Calculated properties

We ran r²SCAN on a defect pair of Y-site Si and Y-site Si in cubic Y₂O₃ (Ia3̄, #206) (charge +2, on the Y site with 6 O at 2.25 to 2.33 Å) (remark: such values missed their lab check, which had only other elements) and found that its initial-state Y 3d BE shift vs. pristine bulk (one atom, 3.0 Å from defect center) is 0.65 eV, its initial-state Y 3d BE shift vs. pristine bulk (one atom at 3.1 Å from the defect center, lower-valued of 2 distinct environments there) is 0.91 eV, its initial-state chemical shift of the yttrium 3d binding energy, referenced to the perfect lattice, for the atom with the higher value of 2 distinct kinds lying 3.1 Å from the centre of the defect is 1.00 eV, its initial-state Y 3d BE shift vs. pristine bulk (one atom, 3.2 Å from defect center) is 1.09 eV, its initial-state Y 3d BE shift vs. pristine bulk (one atom, 4.7 Å from defect center) is 0.31 eV and its initial-state Y 3d BE shift vs. pristine bulk (one atom, 5.5 Å from defect center) is 0.15 eV.